harmonic transition-state theory on RPBE//rev-vdW-DF2 gives the reaction Co(iPr-dad)2* → Co(CH3CH(CH3)NCHCNCH(CH3)CH3)(iPr-dad)* + H* on Co/Si-terminated CoSi(100) precovered with 5.1 Cl per nm² (1.56 nm² cell, iPr-dad: 1,4-diisopropyl-1,4-diazabutadiene) (remark: the barrier may be far too high, as the path may not begin at the reactant's lowest pose; any barrier to entering the layer is left out; may be too fast, as any rise to the separated fragments isn't counted) a log10 of the reaction probability per collision from the gas (300 °C, if the layer doesn't block it) of -28.4.

HSE06 predicts that F on C's site next to vanadium (V, which isn't a vacancy) on Si's site in 4H-SiC in P63mc (4H polytype, charge +1, spin 3/2, on the hexagonal site of C and the quasi-cubic site of Si, about C1 symmetry, nucleus: Si with 4 C at 1.85 to 1.89 Å, 3.08 Å from the atom with the most spin) (remark: this charge is never the stable one; a state with opposed spins is lower; the ground state is unsure; the isotropic part lacks core polarization) has an isotropic ²⁹Si hyperfine coupling a of -19.9 MHz and an axial ²⁹Si hyperfine coupling b (A∥ = a + 2b) of -0.71 MHz.

HSE06 at r²SCAN's lattice predicts that Hf on Al's site next to interstitial H in wurtzite AlN in P63mc (charge 0, Cs symmetry) has a mean distance from H to 2 Al neighbours (for the defect's H) of 1.816 Å.

r2SCAN gives an O atom (bonded to 3 Zn; to 4 Zn without the defect; 1.65 Å from the defect) at interstitial H (charge +1; as a hydroxyl; nearest metals Zn at 2.4 Å, Zn at 2.5 Å, In at 2.6 Å, In at 2.9 Å and Zn at 2.9 Å) in amorphous In-Zn-O with In:Zn = 1:3 (remark: such values missed their lab check; a learned potential made the glass; includes a lasting rearrangement of the glass) a quadrupole coupling C_Q of ¹⁷O of 3.68 MHz and a field-gradient asymmetry η of 0.08.

harmonic transition-state theory on rev-vdW-DF2 predicts that the reaction SiH₃CH₃* → CH₃* + SiH₃* on Si-terminated TaSi₂(10-12) precovered with 3.9 N(CH₃)₂ per nm² (cell cross-section 1.53 nm^2) (remark: this method missed its lab check on clean surfaces' barriers; an adsorbed state may be short-lived; the layer rearranges into a higher form than its reference, and a lower one may exist; only an estimate, as no saddle converged) has a log10 of the forward rate constant in s⁻¹ (200 °C) of -13.9, a log10 of the forward rate constant in s⁻¹ (300 °C) of -9.7 and a log10 of the forward rate constant in s⁻¹ (400 °C) of -6.7.

r2SCAN gives a Bi_S center in zinc-blende ZnS a distance from the Bi atom to its nearest neighbour, Zn (charge +2) of 2.83 Å and a displacement of the Bi atom from the lattice site (charge +2) of 0.02 Å.

LAK with a full core hole on r²SCAN geometries gives an O atom (neighbours Zn at 1.92 Å (which has 4 O), Zn at 1.98 Å (4 O), In at 2.18 Å (6 O), In at 2.20 Å (6 O)) in amorphous In-Zn-O with In:Zn = 1:5 (no defects, quench #1, broadening = 1 eV, energy calibrated to expt. ZnO peak) (remark: not checked against measurements; a learned potential made the glass) a peak cross-section of the O K-edge absorption (1st of 2 peaks) of 0.78 Mb and a peak cross-section of the O K-edge absorption (2nd of 2 peaks) of 0.83 Mb.

ωB97M-V/SMD//B3LYP-D4 gives the intermediate in the aqueous cleavage of the B-O bond of B(OH)2-OSi(OH)3 (a cluster model of borosilicate glass) by OH⁻ (1 further explicit water, etchant at 1 mol/L, associative path; at this point: adduct) a B-O Wiberg bond order (bond to the leaving group) of 0.74, an intrinsic atomic orbital charge on the central B of 0.89 e and an intrinsic atomic orbital charge on the leaving O of -0.94 e.

PBEsol predicts that diffusion of the pair of substitutional O and a vacancy on N sites along the Σ13 (510)[001] symmetric tilt grain boundary in rock-salt TiN (remark: not checked against measurements) has a segregation energy from the same defect in bulk TiN (negative if bound) of -0.54 eV.

transition-state theory on HSE06-D3(BJ)//r²SCAN+rVV10 gives the reaction H* + H* → H2(g) (recombinative desorption) at two neighbouring top atoms (Ga-H and Ga-H) on H-covered Al0.5Ga0.5N(0001) (H on three top atoms in four, 1.02 nm² cell) (remark: r2SCAN+rVV10 missed its lab check on barriers; one random arrangement of the alloy) a log10 of the rate constant of crossing the barrier in s⁻¹ (700 °C) of 0.9, a log10 of the rate constant of crossing the barrier in s⁻¹ (900 °C) of 3.3 and a log10 of the rate constant of crossing the barrier in s⁻¹ (1100 °C) of 5.0.

r²SCAN+rVV10 predicts that a C atom (bonded to H, O and 2 C) of intact adsorbed AlMe2(OiPr) on bare GaAs(110) surface (areal coverage of 0.74 per square nanometer) has a bond length C-H of 1.09 Å, a bond length C-O of 1.48 Å, a shortest bond length C-C of 1.51 Å, a longest bond length C-C of 1.52 Å and a height above the adsorbate-free surface's top heavy atom of 2.5 Å.

LAK on r²SCAN geometries gives an O atom (bonded to 2 In and 1 Ga; 2.97 Å from the defect) at interstitial H (charge -1; as a hydroxyl; nearest metals Ga at 2.4 Å, Ga at 2.5 Å, In at 3.1 Å, Ga at 3.3 Å and Ga at 3.3 Å) in amorphous mixed oxide of indium, gallium and zinc in the atomic proportions 1:2:1 (remark: such values missed their lab check; a learned potential made the glass; metals trap two of the electrons, and in HSE06 such forms are almost never as stable as charge +1; includes a lasting rearrangement of the glass) a quadrupole coupling C_Q of ¹⁷O of 4.99 MHz.